crystal	system	functional	remark	result
Si2Cl6(ads) on NiSi2(111) (Si-term., 5.2 CH2CHCH2/nm² preadsorbed)	1.15 nm² cell	RPBE//rev-vdW-DF2	the same calculation in rev-vdW-DF2 missed its lab check on clean surfaces; the surface itself rearranges; the layer has a lower arrangement that the search missed; the search may have missed a lower arrangement of the layer	chemisorption or physisorption energy (negative if bound) 0.45 eV; change in E_ads with respect to the pristine surface (positive = less strongly bound) 0.07 eV
ClF3/Cl/Si0.5Ge0.5(100)-(2×1) with 1 ML Cl, i.e. one Cl per surface dimer atom	coverage 0.82 per nm², intact	HSE06-D3//r2SCAN+rVV10	not checked against measurements; one random arrangement of the alloy; at best metastable, as a reacted form is lower in r2SCAN+rVV10	E_slab+ads − E_slab − E_ads,free -0.23 eV
Cu(hfac)(vtms) adsorbed on Al/Cu-terminated η2-CuAl(001) (axes b < c < a)	hfac: hexafluoroacetylacetonate, vtms: vinyltrimethylsilane, SiC5H12	rev-vdW-DF2	this method missed its lab check	chemisorption or physisorption energy (negative if bound) -3.68 eV; formation energy referenced to solid Cu and gaseous CH4, SiH4, H2O, HF and H2 9.24 eV
TaCl5 on the chlorinated monoclinic HfO2 (-111) surface (Cl: 2.3 terminal, 6.9 bridging per nm²)	coverage 0.76 per nm², intact	rev-vdW-DF2//r2SCAN+rVV10	not checked against measurements	E_slab+ads − E_slab − E_ads,free -0.57 eV
TaF5 precursor or reactant on an unpassivated monoclinic ZrO2(-111) surface	coverage 0.75 per nm², intact	ωB97M-V//r2SCAN+rVV10	not checked against measurements; counts from the monomer, though the vapour can be largely dimers	E_slab+ads − E_slab − E_ads,free -3.60 eV
NH-precovered Ru(10-15) (8.9 NH per nm²) with adsorbed NH3	1.35 nm² cell	r2SCAN+rVV10//rev-vdW-DF2	the same calculation in rev-vdW-DF2 missed its lab check on clean surfaces	chemisorption or physisorption energy (negative if bound) -1.04 eV; change in E_ads with respect to the pristine surface (positive = less strongly bound) 0.44 eV
HCHO adsorbed on Mo(110) precovered with 1.1 PhMe per nm²	1.75 nm² cell	r2SCAN+rVV10//rev-vdW-DF2	the same calculation in rev-vdW-DF2 missed its lab check on clean surfaces	chemisorption or physisorption energy (negative if bound) -2.69 eV
CH4 adsorbed on Si-terminated IrSi(011) (axes b < a < c) precovered with 8.9 CH3 per nm²	1.57 nm² cell	r2SCAN+rVV10//rev-vdW-DF2	the same calculation in rev-vdW-DF2 missed its lab check on clean surfaces; the layer rearranges into a lower form than its reference	chemisorption or physisorption energy (negative if bound) -0.14 eV; change in E_ads with respect to the pristine surface (positive = less strongly bound) 0.05 eV